Computed values

Ar–Fe pair (neutral atoms, isolated), lowest electronic state found, relative to the separated-atom limit | scalar-relativistic PBE0 (remark: not checked against measurements) | interaction energy (0.5 Å apart): 907.5 eV | interaction energy (0.6 Å apart): 521.6 eV | interaction energy (0.7 Å apart): 289.0 eV | interaction energy (0.8 Å apart): 166.5 eV | interaction energy (0.9 Å apart): 103.5 eV | interaction energy (1 Å apart): 68.48 eV
an isolated pair of neutral Zn and Lu atoms, lowest electronic state found, relative to the separate atoms | scalar-relativistic PBE0 (remark: not checked against measurements) | interaction energy (1.4 Å apart): 27.33 eV | interaction energy (1.5 Å apart): 18.52 eV | interaction energy (1.6 Å apart): 12.76 eV | interaction energy (1.8 Å apart): 6.256 eV | interaction energy (2 Å apart): 3.107 eV | interaction energy (2.2 Å apart): 1.344 eV
an isolated pair of neutral S and K atoms, lowest electronic state found, relative to the separate atoms | scalar-relativistic r2SCAN (remark: not checked against measurements) | interaction energy (1 Å apart): 83.24 eV | interaction energy (1.1 Å apart): 53.04 eV | interaction energy (1.2 Å apart): 34.32 eV | interaction energy (1.3 Å apart): 22.75 eV | interaction energy (1.4 Å apart): 15.54 eV | interaction energy (1.5 Å apart): 10.52 eV
an isolated pair of neutral Al and Ba atoms, lowest electronic state found, relative to the separate atoms | scalar-relativistic r2SCAN (remark: not checked against measurements) | interaction energy (0.6 Å apart): 789.3 eV | interaction energy (0.7 Å apart): 480.5 eV | interaction energy (0.8 Å apart): 300.8 eV | interaction energy (0.9 Å apart): 198.5 eV | interaction energy (1 Å apart): 138.0 eV | interaction energy (1.1 Å apart): 99.07 eV